Computed values

cubic O3Sc2 in Ia-3, (Al_Sc + V_Sc) complex, ground-state structure at each charge state q | HSE (remark: the pair may not be bound; the supercell may bias an open shell's anisotropy; its two charges lie on unlike sites or axes; not checked against measurements) | defect level E(0/-3) − E_v, hydrostatic strain with ΔV/V₀ = -1.5%: 2.018 eV | defect level E(0/-3) − E_v, hydrostatic strain with ΔV/V₀ = +1.5%: 1.940 eV | charge transition level ε(0/-3) relative to the VBM at -2% biaxial strain in the (001) plane, most favorable defect orientation: 1.974 eV | charge transition level ε(0/-3) relative to the VBM at +2% biaxial strain in the (001) plane, most favorable defect orientation: 1.839 eV | Fermi level above E_V at which the stable charge state changes between 0 and -3, for the lowest-energy defect orientation at -1% strain under uniaxial stress along [110]: 1.979 eV | Fermi level above E_V at which the stable charge state changes between 0 and -3, for the lowest-energy defect orientation at +1% strain under uniaxial stress along [110]: 1.948 eV
HfO4Zr in Pc, (W_Hf + Y_Hf) complex, ordered alloy, lowest-energy configuration for each charge state | HSE (remark: the supercell may bias an open shell's anisotropy; its two charges lie on unlike sites or axes; not checked against measurements) | defect level E(0/-1) − E_v, hydrostatic strain with ΔV/V₀ = -1.5%: 3.739 eV | defect level E(0/-1) − E_v, hydrostatic strain with ΔV/V₀ = +1.5%: 3.654 eV | CTL (0/-1) referenced to the valence band edge, -2% in-plane biaxial strain on (001): 3.780 eV | (0/-1) charge transition level above the VBM at -1% strain under uniaxial stress along [100]: 3.676 eV | (0/-1) charge transition level above the VBM at +1% strain under uniaxial stress along [100]: 3.705 eV
monoclinic ZrO2 in P21/c, La on Zr's site next to Nb on Zr's site, in its lowest form at each charge | HSE (remark: the supercell may bias an open shell's anisotropy; its two charges lie on unlike sites or axes; not checked against measurements) | defect level E(0/-1) − E_v, hydrostatic strain with ΔV/V₀ = -1.5%: 4.060 eV | defect level E(0/-1) − E_v, hydrostatic strain with ΔV/V₀ = +1.5%: 4.025 eV | CTL (0/-1) referenced to the valence band edge, +2% in-plane biaxial strain on (001): 3.884 eV | (0/-1) charge transition level above the VBM at -1% strain under uniaxial stress along [100]: 4.080 eV | (0/-1) charge transition level above the VBM at +1% strain under uniaxial stress along [100]: 3.985 eV
wurtzite GaN in P63mc, B on Ga's site next to a vacancy of Ga, in its lowest form at each charge | HSE (remark: not checked against measurements) | defect level E(-1/-2) − E_v, hydrostatic strain with ΔV/V₀ = -1.5%: 1.894 eV | defect level E(-1/-2) − E_v, hydrostatic strain with ΔV/V₀ = +1.5%: 1.872 eV | CTL (-1/-2) referenced to the valence band edge, -2% in-plane biaxial strain on (001): 1.870 eV | CTL (-1/-2) referenced to the valence band edge, +2% in-plane biaxial strain on (001): 1.750 eV | Fermi level above E_V at which the stable charge state changes between -1 and -2, for the lowest-energy defect orientation at -1% strain under uniaxial stress along [100]: 1.848 eV | Fermi level above E_V at which the stable charge state changes between -1 and -2, for the lowest-energy defect orientation at +1% strain under uniaxial stress along [100]: 1.856 eV
monoclinic HfO2 in P2_1/c, (Mg_Hf + Ta_Hf) complex, ground-state structure at each charge state q | HSE (remark: the supercell may bias an open shell's anisotropy; not checked against measurements) | defect level E(-1/-2) − E_v, hydrostatic strain with ΔV/V₀ = -1.5%: 5.120 eV | defect level E(-1/-2) − E_v, hydrostatic strain with ΔV/V₀ = +1.5%: 4.991 eV | CTL (-1/-2) referenced to the valence band edge, -2% in-plane biaxial strain on (001): 5.200 eV | CTL (-1/-2) referenced to the valence band edge, +2% in-plane biaxial strain on (001): 4.921 eV | (-1/-2) charge transition level above the VBM at -1% strain under uniaxial stress along [100]: 5.103 eV | (-1/-2) charge transition level above the VBM at +1% strain under uniaxial stress along [100]: 4.986 eV
sapphire (Al2O3), (C_Al + Si_Al) complex, ground-state structure at each charge state q | HSE (remark: the supercell may bias an open shell's anisotropy; not checked against measurements) | defect level E(+2/+1) − E_v, hydrostatic strain with ΔV/V₀ = -1.5%: 4.303 eV | defect level E(+2/+1) − E_v, hydrostatic strain with ΔV/V₀ = +1.5%: 4.445 eV | CTL (+2/+1) referenced to the valence band edge, -2% in-plane biaxial strain on (001): 4.116 eV | (+2/+1) charge transition level above the VBM at -1% strain under uniaxial stress along [100]: 4.328 eV | (+2/+1) charge transition level above the VBM at +1% strain under uniaxial stress along [100]: 4.381 eV
C in Fd-3m, (Be_C + V_C) complex, ground-state structure at each charge state q | HSE | defect level E(0/-1) − E_v, hydrostatic strain with ΔV/V₀ = -1.5%: 2.022 eV | defect level E(0/-1) − E_v, hydrostatic strain with ΔV/V₀ = +1.5%: 1.967 eV | charge transition level ε(0/-1) relative to the VBM at -2% biaxial strain in the (001) plane, most favorable defect orientation: 1.841 eV | charge transition level ε(0/-1) relative to the VBM at +2% biaxial strain in the (001) plane, most favorable defect orientation: 1.617 eV | Fermi level above E_V at which the stable charge state changes between 0 and -1, for the lowest-energy defect orientation at -1% strain under uniaxial stress along [110]: 1.935 eV | Fermi level above E_V at which the stable charge state changes between 0 and -1, for the lowest-energy defect orientation at +1% strain under uniaxial stress along [110]: 1.873 eV
wurtzite OZn, (Ag_Zn + In_Zn) complex, ground-state structure at each charge state q | HSE (remark: its two charges lie on unlike sites or axes; not checked against measurements) | defect level E(+1/0) − E_v, hydrostatic strain with ΔV/V₀ = -1.5%: 0.777 eV | defect level E(+1/0) − E_v, hydrostatic strain with ΔV/V₀ = +1.5%: 0.773 eV | CTL (+1/0) referenced to the valence band edge, -2% in-plane biaxial strain on (001): 0.662 eV | CTL (+1/0) referenced to the valence band edge, +2% in-plane biaxial strain on (001): 0.869 eV | Fermi level above E_V at which the stable charge state changes between +1 and 0, for the lowest-energy defect orientation at -1% strain under uniaxial stress along [100]: 0.762 eV | Fermi level above E_V at which the stable charge state changes between +1 and 0, for the lowest-energy defect orientation at +1% strain under uniaxial stress along [100]: 0.802 eV
c-In2O3, (Ge_In + N_O) complex, ground-state structure at each charge state q | HSE (remark: the supercell may bias an open shell's anisotropy; its two charges lie on unlike sites or axes; not checked against measurements) | defect level E(+3/0) − E_v, hydrostatic strain with ΔV/V₀ = -1.5%: 1.486 eV | defect level E(+3/0) − E_v, hydrostatic strain with ΔV/V₀ = +1.5%: 1.627 eV | charge transition level ε(+3/0) relative to the VBM at -2% biaxial strain in the (001) plane, most favorable defect orientation: 1.505 eV | charge transition level ε(+3/0) relative to the VBM at +2% biaxial strain in the (001) plane, most favorable defect orientation: 1.672 eV | Fermi level above E_V at which the stable charge state changes between +3 and 0, for the lowest-energy defect orientation at -1% strain under uniaxial stress along [110]: 1.554 eV | Fermi level above E_V at which the stable charge state changes between +3 and 0, for the lowest-energy defect orientation at +1% strain under uniaxial stress along [110]: 1.585 eV
diamond-cubic Ge in Fd-3m, In on Ge's site next to N on Ge's site, in its lowest form at each charge | HSE | defect level E(0/-1) − E_v, hydrostatic strain with ΔV/V₀ = -1.5%: 0.596 eV | defect level E(0/-1) − E_v, hydrostatic strain with ΔV/V₀ = +1.5%: 0.537 eV | charge transition level ε(0/-1) relative to the VBM at -2% biaxial strain in the (001) plane, most favorable defect orientation: 0.501 eV | charge transition level ε(0/-1) relative to the VBM at +2% biaxial strain in the (001) plane, most favorable defect orientation: 0.325 eV | Fermi level above E_V at which the stable charge state changes between 0 and -1, for the lowest-energy defect orientation at -1% strain under uniaxial stress along [110]: 0.508 eV | Fermi level above E_V at which the stable charge state changes between 0 and -1, for the lowest-energy defect orientation at +1% strain under uniaxial stress along [110]: 0.504 eV
cubic O3Y2, Bi_Y defect, ground-state structure at each charge state q | HSE (remark: its two charges lie on unlike sites or axes; not checked against measurements) | defect level E(0/-2) − E_v, hydrostatic strain with ΔV/V₀ = -1.5%: 4.734 eV | defect level E(0/-2) − E_v, hydrostatic strain with ΔV/V₀ = +1.5%: 4.573 eV | charge transition level ε(0/-2) relative to the VBM at -2% biaxial strain in the (001) plane, most favorable defect orientation: 4.726 eV | charge transition level ε(0/-2) relative to the VBM at +2% biaxial strain in the (001) plane, most favorable defect orientation: 4.475 eV | Fermi level above E_V at which the stable charge state changes between 0 and -2, for the lowest-energy defect orientation at -1% strain under uniaxial stress along [110]: 4.661 eV | Fermi level above E_V at which the stable charge state changes between 0 and -2, for the lowest-energy defect orientation at +1% strain under uniaxial stress along [110]: 4.616 eV